Crystal, Space group, Theory, Result
Cu12MgAl3S16, I-43m, r2SCAN, width of the transparency window above the lowest plasmon 0.00 eV; photon-energy span of the hyperbolic band 0.00 eV; chroma 40; CIE L* 40; colour coordinate a* 32; CIE b* 24
double perovskite LiLa2NbO6, -, "r²SCAN with the gap of HSE06, with independent particles", largest principal refractive index in the long-wavelength limit 2.12; oscillator energy in the single-oscillator model of refractive index dispersion 9.0 eV
Nb8Mo6O7, P4/mmm, r2SCAN, net spin moment 0.00 Bohr magnetons per atom
Cu2NiTiO4, C2/m, r²SCAN+U, mean atomic volume 11.3 Å³ per atom